Simulation summary

HSE06 ΔSCF gives a Si atom (bonded to 2 O at 1.64 to 1.69 Å, 1 C at 1.86 Å and 1 Si at 2.48 Å; 1.5 Å from the defect's centre; 0.6 Å into the amorphous SiO2 from the interface) at an O vacancy (charge 0; 1.7 Å into the amorphous SiO2 from the interface) in a stack of SiO2 on 4H-SiC(11-20) (remark: atoms' shifts narrowly missed their lab check; one small model of the interface; the frozen core made Si's shifts 12% too large in test molecules) an EB(Si 2p, with defect) − EB(Si 2p, same atom without defect) of -0.78 eV.

PBEsol ΔSCF on HSE06 geometries predicts that a Si atom (bonded to 3 Si at 2.41 to 2.52 Å; 1.8 Å from the defect's centre; 8.4 Å into the Si from the interface) at a Si vacancy (charge -1; spin moment 1 μB; 7.6 Å into the Si from the interface) in a stack of SiO2/Si(001) under 1.5% biaxial tension (remark: atoms' shifts narrowly missed their lab check; one small model of the interface; the mean of any spin-split line; the frozen core made Si's shifts 12% too large in test molecules) has an EB(Si 2p, with defect) − EB(Si 2p, same atom without defect) of 0.09 eV.

PBEsol ΔSCF on HSE06 geometries predicts that a Si atom (bonded to 1 H at 1.47 Å, 1 N at 1.71 Å and 2 Si at 2.33 to 2.35 Å; bonded to the added H; 1.2 Å into the Si from the interface) at interstitial H (charge -1; 0.1 Å into the amorphous Si4O5N2 from the interface) in a stack of Si4O5N2/Si(001) (remark: atoms' shifts narrowly missed their lab check; one small model of the interface; the frozen core made Si's shifts 12% too large in test molecules) has an EB(Si 2p, with defect) − EB(Si 2p, same atom without defect) of -1.23 eV, an initial-state component of the Si 2p CLS vs. the same atom in the defect-free cell of -1.25 eV and a ΔEB^final(Si 2p), screening term only, vs. the same atom without the defect of 0.02 eV.